* gas-phase reaction Ir(acac)(chd) → Ir(acac) + chd, acac: acetylacetonato, chd: 1,3-cyclohexadiene: a collision-limit estimate on r²SCAN-D4//PBE0-D3(BJ) (remark: not checked against measurements) log10 of an upper bound on the high-pressure rate constant in s⁻¹ (200 °C) -25.3, log10 of an upper bound on the high-pressure rate constant in s⁻¹ (300 °C) -17.4, log10 of an upper bound on the high-pressure rate constant in s⁻¹ (400 °C) -11.8